Computed values

According to r2SCAN, Al<sub>8</sub>CuSi<sub>7</sub>O<sub>28</sub> (P1) has an average volume per atom of 10.7 Å³/atom. At the r2SCAN level, RuNiYGe<sub>2</sub> (I-4m2) shows a formation energy of -0.69 eV atom⁻¹. According to r2SCAN, Cr3Ni5 (Cmmm) has a magnetization M of 0.56 μB/atom. At the r2SCAN level, HfAl<sub>2</sub>O<sub>5</sub> (Cmcm) shows a calculated density of 5.87 g/cc, an E<sub>hull</sub> (compound itself excluded from the hull) of 96 meV per atom and a cohesive energy of 6.87 eV atom⁻¹. According to r2SCAN, without spin-orbit coupling, over all directions, KSbS<sub>2</sub> (C2/c) has an electron band mass of 0.65 mₑ. According to the study of a defect (r2SCAN, against HSE06's band edges), Tl substituting for Si in ordered Cd<sub>0.5</sub>Zn<sub>0.5</sub>SiP<sub>2</sub> (I-4) has a mid-gap defect formation energy in the most favourable chemical-potential limit of 1.14 eV. According to r2SCAN, NbIr<sub>16</sub>Ca<sub>7</sub>O<sub>48</sub> (C2/m) has a formation energy of -1.40 eV atom⁻¹. According to r2SCAN, SnZnCuAgTe<sub>4</sub> (I-4) has a minimum anti-site pair energy of 0.08 eV. According to r2SCAN+rVV10, ordered MgSe<sub>0.2</sub>S<sub>0.8</sub> (R-3m) has an average volume per atom of 18.0 Å³/atom. At the r2SCAN level, V<sub>8</sub>NaO<sub>14</sub> (Pmc2<sub>1</sub>) (remark: the magnetic order is undecided) shows a magnetization M of 0.22 μB/atom. According to r2SCAN+rVV10, ordered Mg<sub>0.5</sub>Cd<sub>0.5</sub>Te (R3m) has an average volume per atom of 34.0 Å³/atom. At the r2SCAN level, Zr<sub>5</sub>Y<sub>3</sub>N<sub>8</sub> (R-3m) shows a formation energy of -1.96 eV atom⁻¹. According to r2SCAN+rVV10, Ga<sub>2</sub>Zr<sub>5</sub>C<sub>3</sub> (R-3m) has an average volume per atom of 16.1 Å³/atom. At the r2SCAN level, CrW<sub>8</sub> (R-3) shows an elastic shear modulus of 153 GPa and an E of 395 GPa. According to r2SCAN+rVV10, ordered Ba<sub>0.75</sub>Sr<sub>0.25</sub>TiO<sub>3</sub> (I4mm) has a magnetization M of 0.00 μB/atom. At the r2SCAN level, the (10-11) facet of CdCu<sub>18</sub>Sr<sub>17</sub>P<sub>18</sub> (P-3m1) shows a surface energy γ of 0.97 J m⁻².